{"formula": "TiVSiGe", "sg": "Pm, no. 6", "xc": "PET-MAD-S 1.6 (machine-learned potential)", "lowest zone-centre optic mode frequency (negative when imaginary) [cm-1]": 85.54}
{"formula": "Sr2CdAlBi4", "sg": "I-4m2, no. 119", "xc": "PET-OMAD-S (machine-learned potential)", "lowest zone-centre optic mode frequency (negative when imaginary) [cm-1]": 33.77}
{"formula": "Mo2S2SeTe", "sg": "P3m1, no. 156", "case": "+0.5% (0001) biaxial strain", "xc": "rVV10", "lowest zone-centre optic mode frequency (negative when imaginary) [cm-1]": 24.74}
{"formula": "La2Au4GaSb", "sg": "R-3m, no. 166", "xc": "PET-MAD-S 1.6 (machine-learned potential)", "lowest zone-centre optic mode frequency (negative when imaginary) [cm-1]": 18.41}
{"formula": "GeGa2Te4", "sg": "R-3m, no. 166", "xc": "PET-MAD-S 1.6 (machine-learned potential)", "lowest zone-centre optic mode frequency (negative when imaginary) [cm-1]": -36.13}
{"formula": "CaNi2P2", "sg": "I4/mmm", "case": "on the lattice of LaNi2P2", "xc": "GGA-PBEsol", "lowest zone-centre optic mode frequency (negative when imaginary) [cm-1]": 111.4}
{"formula": "CrMo3N2", "sg": "C2/m, no. 12", "xc": "PET-OMat-S (machine-learned potential)", "lowest zone-centre optic mode frequency (negative when imaginary) [cm-1]": 82.41}
{"formula": "α-germanium(II) telluride", "sg": "R3m, no. 160", "case": "-0.5% (11-20) biaxial strain", "xc": "SevenNet-0 (machine-learned potential)", "lowest zone-centre optic mode frequency (negative when imaginary) [cm-1]": 81.02}